Computed values

- Mg₂Cd₂SSe₃ (P3m1, No. 156): HSE06 hybrid DFT ΔHf -1.1 eV/atom
- TiMo2SSe5 (P3m1): rev-vdW-DF2 ΔHf -0.7 eV/atom
- In₃B₂NAs₄ (Imm2, No. 44): DFT-LDA (remark: doubtful: it includes the strain energy of another functional's geometry) ΔHf 0.2 eV/atom
- LiMgAg2Au3 (C2): HSE06 hybrid DFT ΔHf -0.2 eV/atom
- ReCoSi (P-62m): WC (remark: doubtful: it includes the strain energy of another functional's geometry) ΔHf -0.4 eV/atom
- triclinic CaGe₂O₅: SCAN (remark: doubtful: it includes the strain energy of another functional's geometry) ΔHf -2.3 eV/atom
- CuS (F-43m): PET-MAD-S 1.6 (machine-learned potential) ΔHf -0.3 eV/atom; vs experimental value: CuS (P63/mmc): formation enthalpy -0.275 eV/atom (298 K)
- AlB₃NP₃ (Pm, No. 6): DFT (PBEsol) ΔHf -0.2 eV/atom
- K₂PdF₃Cl (Amm2, No. 38): WC ΔHf -2.1 eV/atom
- Na4In4As3P (P1): DFT (PBEsol) ΔHf -0.3 eV/atom
- magnesium cadmium tin selenide (MgCd₂Sn₂Se₅) (R-3m, No. 166), ordered, space group R-3m, 20% unlike pairs: optPBE-vdW (remark: doubtful: it includes the strain energy of another functional's geometry) ΔHf -0.6 eV/atom
- intermetallic PtHg₄Cu₃ (Pmmm, No. 47): r2SCAN-L (remark: doubtful: it includes the strain energy of another functional's geometry) ΔHf 0.2 eV/atom